{"formula": "Mo(CH2CHCH2)4 adsorbed on Mo(110)", "xc": "r2SCAN+rVV10//rev-vdW-DF2", "remark": "the same calculation in rev-vdW-DF2 missed its lab check on binding energies", "harmonic free energy of adsorption at 10 Pa (200 °C) [eV]": -2.02, "harmonic free energy of adsorption at 10 Pa (300 °C) [eV]": -1.76, "harmonic free energy of adsorption at 10 Pa (400 °C) [eV]": -1.50}